Computed values

Task: estimate the transition-state theory on RPBE//r2SCAN+rVV10 result for the etch step (*Ge)2SiCl2 + Cl(g) → (*Ge)SiCl3 + *Ge• (Cl• breaking the Si-Ge back bond, from the Si side; once the site has reacted with 1 Cl2; Ge in place of two of the site's Si neighbours) on dimer-reconstructed Si(100)-(2×1) surface with each dimer atom capped by one Cl (surface area of 1.18 nm² per cell) (remark: r2SCAN+rVV10 missed its lab check on barriers; includes the strain of a crowded layer; semilocal DFT tends to lower or remove radicals' barriers; the path was followed in a higher electronic state; the saddle may be that of another motion).
Answer: log10 of the first-order rate constant in s⁻¹ for reaction of the adsorbed reactant at 25 °C 8.8 and log10 of the first-order rate constant in s⁻¹ for reaction of the adsorbed reactant at 250 °C 10.2

Q: What does transition-state theory on HSE06-D3(BJ)//r2SCAN+rVV10 give for the reaction Sc (adatom) + Al (top layer) → Sc (top layer) + Al (adatom) (an adatom's exchange into the top layer) on clean AlN(10-10) (1.23 nm² cell) (remark: not checked against measurements)?
A: The log10(k/s⁻¹) at 1100 °C is 7.6, the log10(k/s⁻¹) at 1350 °C is 8.5 and the log10(k/s⁻¹) at 1600 °C is 9.1.

Q: What does transition-state theory on RPBE//r2SCAN+rVV10 give for the reaction Cl* + H* → HCl(g) (recombinative desorption) at the two atoms of one dimer (Ge-Cl and Ge-H) on otherwise clean Si(001)-(2×1) surface (A = 2.36 nm² per surface cell) (remark: r2SCAN+rVV10 missed its lab check on barriers; the products lie above the transition state)?
A: The log10(k/s⁻¹) at 400 °C is 2.7, the log10(k/s⁻¹) at 600 °C is 5.1, the log10(k/s⁻¹) at 800 °C is 6.6 and the log10(k/s⁻¹) at 1000 °C is 7.7.

Task: estimate the transition-state theory on HSE06-D3(BJ)//r2SCAN+rVV10 result for the reaction O-H* + O-HfCl3* → (O)2HfCl2* + HCl (later ligand exchange; following O-H* + HfCl4 → O-HfCl3* + HCl; the grafted Hf is bonded to two O and one OH of the surface) on monoclinic ZrO2(-111) ALD starting surface with 4.5 bridging hydroxyls (OH) per nm² (A = 1.33 nm² per surface cell) (remark: r2SCAN+rVV10 missed its lab check on barriers; the products lie above the transition state; the saddle may be that of another motion).
Answer: log10(k/s⁻¹) at 100 °C -7.9, log10(k/s⁻¹) at 200 °C -3.3, log10(k/s⁻¹) at 300 °C -0.4 and log10(k/s⁻¹) at 400 °C 1.7

Q: What does transition-state theory on rev-vdW-DF2//r2SCAN+rVV10 give for the etch step (*N)2SiF2 + HF(g) + H2O(g) → (*N)SiF3 + *NH + H2O(g) (HF breaking the Si-N back bond, with H2O as the proton's relay; once the site has reacted with 1 HF) on Si3N4 (amorphous, surface NH2: 4.3 nm⁻², surface NH: 4.3 nm⁻²) (cleavage of the 1.73 Å bond of the Si initially coordinated by F at 1.59 and 1.61 Å and N at 1.73 and 1.75 Å, cell area 1.16 nm²) (remark: r2SCAN+rVV10 missed its lab check on barriers; its edge-sharing tetrahedra may be unusually reactive; one patch of a glass that a learned potential made; one site of one small amorphous model; the surface is metastable, as it has a lower form)?
A: The base-10 logarithm of the first-order rate constant in s⁻¹ for reaction of the adsorbed reactant at 25 °C is -9.3, the base-10 logarithm of the first-order rate constant in s⁻¹ for reaction of the adsorbed reactant at 250 °C is -0.4 and the base-10 logarithm of the first-order rate constant in s⁻¹ for reaction of the adsorbed reactant at 600 °C is 4.2.

Task: estimate the transition-state theory on r2SCAN+rVV10 result for the reaction O-Zr(NMe2)3* → O-ZrH(NMe2)2* + MeN=CH2 (β-hydride elimination; following O-H* + Zr(NMe2)4 → O-Zr(NMe2)3* + HNMe2; the grafted Zr is bonded to one O and one OH of the surface) on hydroxylated α-cristobalite SiO2(101) with 4.9 single silanols per nm² (A = 1.63 nm² per surface cell) (remark: not checked against measurements; the products lie above the transition state).
Answer: log10(k/s⁻¹) at 100 °C -8.5, log10(k/s⁻¹) at 200 °C -4.1, log10(k/s⁻¹) at 300 °C -1.2 and log10(k/s⁻¹) at 400 °C 0.8

Q: What does transition-state theory on rev-vdW-DF2//r2SCAN+rVV10 give for the reaction Sn (second layer) + Si (top layer) → Sn (top layer) + Si (second layer) (direct exchange between the top two layers; the two bonded atoms swap places directly, with no adatom or vacancy to help) on Cl-terminated Si(001)-(2×1) under −1.5% in-plane strain (A = 2.29 nm² per surface cell) (remark: not checked against measurements)?
A: The log10(k/s⁻¹) at 400 °C is -3.6, the log10(k/s⁻¹) at 600 °C is 0.5, the log10(k/s⁻¹) at 800 °C is 3.1 and the log10(k/s⁻¹) at 1000 °C is 4.9.

Task: estimate the transition-state theory on HSE06-D3(BJ)//r2SCAN+rVV10 result for the reaction In(CH3)2* → InCH3* + CH3* (decomposition of an adsorbed fragment; the group's CH3 moves to a surface Ge atom that is bonded to its site, and its In atom bonds to a surface Ge atom that is two bonds from its site) at neighbouring atoms of two dimers in one row (Ge-In(CH3)2 and Ge-CH3) on otherwise clean Ge(001)-(2×1) surface (A = 2.56 nm² per surface cell) (remark: r2SCAN+rVV10 missed its lab check on barriers; a lower path may exist; the surface rearranged as it relaxed).
Answer: log10(k/s⁻¹) at 300 °C 5.6, log10(k/s⁻¹) at 400 °C 6.6 and log10(k/s⁻¹) at 500 °C 7.4

Task: estimate the transition-state theory on rev-vdW-DF2//r2SCAN+rVV10 result for the etch step *MoO2 + *O → MoO3(g) (the Mo is an adatom, and takes O from the terrace) on O-covered Mo(110) (3.6 O atoms per nm² on the terrace) (surface area of 1.12 nm² per cell) (remark: not checked against measurements; a lower path may exist; its electronic state is in doubt; the products lie above the transition state).
Answer: log10(k/s⁻¹) for barrier crossing at 25 °C -8.5, log10(k/s⁻¹) for barrier crossing at 250 °C 0.8 and log10(k/s⁻¹) for barrier crossing at 600 °C 5.8

Task: estimate the transition-state theory on r2SCAN+rVV10 result for the reaction O-H* + O-WF5* → (O)2WF4* + HF (later ligand exchange; following O-H* + WF6 → O-WF5* + HF; the grafted W is bonded to one O of the surface) on hydroxyl-terminated α-Al2O3(0001), 15.3 bridging OH per nm² (A = 1.37 nm² per surface cell) (remark: this method missed its lab check on barriers).
Answer: log10(k/s⁻¹) at 100 °C -3.7, log10(k/s⁻¹) at 200 °C -0.5, log10(k/s⁻¹) at 300 °C 1.5 and log10(k/s⁻¹) at 400 °C 3.0

Q: What does transition-state theory on ωB97M-V//r2SCAN+rVV10 give for the reaction H2O(g) → OH* + H* (dissociative adsorption; OH goes to the Al adatom and H to the N rest atom) at an adatom and the nearest rest atom (bare Al and bare N) on clean AlN(000-1) with a 2×2 Al-adatom reconstruction (A = 1.00 nm² per surface cell) (remark: r2SCAN+rVV10 missed its lab check on barriers)?
A: The log₁₀ of the first-order rate constant for reaction from the adsorbed state, in s⁻¹, at 1100 °C is 11.3, the log₁₀ of the first-order rate constant for reaction from the adsorbed state, in s⁻¹, at 1350 °C is 11.4 and the log₁₀ of the first-order rate constant for reaction from the adsorbed state, in s⁻¹, at 1600 °C is 11.4.

Task: estimate the transition-state theory on rev-vdW-DF2//r2SCAN+rVV10 result for the reaction Al (second layer) + Si (top layer) → Al (top layer) + Si (second layer) (direct exchange between the top two layers; the two bonded atoms swap places directly, with no adatom or vacancy to help) on clean silicon (001) 2×1 surface under an equibiaxial in-plane strain of +1.5% (A = 2.44 nm² per surface cell) (remark: not checked against measurements; a bare dimer is flat rather than buckled in some state; on this stretched face a flat dimer may be lower).
Answer: log10(k/s⁻¹) at 400 °C 3.1, log10(k/s⁻¹) at 600 °C 5.6, log10(k/s⁻¹) at 800 °C 7.1 and log10(k/s⁻¹) at 1000 °C 8.2

Q: What does transition-state theory on HSE06-D3(BJ)//r2SCAN+rVV10 give for the reaction GaCl3(g) → GaCl2* + Cl* (dissociative adsorption; GaCl2 goes to the N rest atom and Cl to the Ga adatom) at an adatom and the nearest rest atom (bare Ga and bare N) on clean GaN(000-1) with a 2×2 Ga-adatom reconstruction (A = 1.05 nm² per surface cell) (remark: r2SCAN+rVV10 missed its lab check on barriers)?
A: The log₁₀ of the first-order rate constant for reaction from the adsorbed state, in s⁻¹, at 700 °C is 11.0, the log₁₀ of the first-order rate constant for reaction from the adsorbed state, in s⁻¹, at 900 °C is 11.4 and the log₁₀ of the first-order rate constant for reaction from the adsorbed state, in s⁻¹, at 1100 °C is 11.6.

Task: estimate the transition-state theory on r2SCAN+rVV10 result for the reaction H* + H* → H2(g) (recombinative desorption) at the two atoms of one dimer (Si-H and Si-H) on Si(001)-(2×1)-H surface in which the nearest equivalent top-layer site not bonded to the reaction site holds one As atom (As without H, 2.36 nm² supercell) (remark: this method missed its lab check on barriers).
Answer: log10(k/s⁻¹) at 400 °C -6.2, log10(k/s⁻¹) at 600 °C -1.7, log10(k/s⁻¹) at 800 °C 1.2 and log10(k/s⁻¹) at 1000 °C 3.1

Task: estimate the transition-state theory on r2SCAN+rVV10 result for the reaction AlHMe2 → AlMe2* + H* (dissociative adsorption) on pristine Ir(111) surface (A = 1.02 nm² per surface cell) (remark: this method missed its lab check on barriers; a higher saddle may lie on the way; the saddle covers only a later part of the step; the saddle may be that of another motion).
Answer: log₁₀ of the first-order rate constant for crossing the barrier from the start of the path, in s⁻¹, at 100 °C 11.5, log₁₀ of the first-order rate constant for crossing the barrier from the start of the path, in s⁻¹, at 200 °C 11.8, log₁₀ of the first-order rate constant for crossing the barrier from the start of the path, in s⁻¹, at 300 °C 12.0 and log₁₀ of the first-order rate constant for crossing the barrier from the start of the path, in s⁻¹, at 400 °C 12.1

Task: estimate the transition-state theory on HSE06-D3(BJ)//r2SCAN+rVV10 result for the reaction PH2* → PH* + H* (decomposition of an adsorbed fragment; the group's H moves to a surface C atom that is two bonds from its site) at two neighbouring atoms of a step's edge (C-PH2 and bare C) on otherwise H-terminated 4H-SiC(0001) with bilayer steps (A = 2.62 nm² per surface cell) (remark: r2SCAN+rVV10 missed its lab check on barriers).
Answer: log₁₀ of the first-order rate constant for crossing the barrier from the start of the path, in s⁻¹, at 1100 °C 11.2, log₁₀ of the first-order rate constant for crossing the barrier from the start of the path, in s⁻¹, at 1350 °C 11.5 and log₁₀ of the first-order rate constant for crossing the barrier from the start of the path, in s⁻¹, at 1600 °C 11.7

Task: estimate the transition-state theory on ωB97M-V//r2SCAN+rVV10 result for the ligand transfer F* + AlCl(CH3)2 → Cl* + AlF(CH3)2, which hands Cl to a top Zr atom (originally bonded to 6 F; already with 1 Cl in place of as many F) on (100) face of β-ZrF4 (surface area of 1.54 nm² per cell) (remark: r2SCAN+rVV10 missed its lab check on barriers; a higher saddle may lie on the way; a lower path may exist; the products lie above the transition state).
Answer: log10 of the first-order rate constant in s⁻¹ for reaction of the adsorbed reactant at 150 °C 5.3, log10 of the first-order rate constant in s⁻¹ for reaction of the adsorbed reactant at 250 °C 6.6 and log10 of the first-order rate constant in s⁻¹ for reaction of the adsorbed reactant at 350 °C 7.5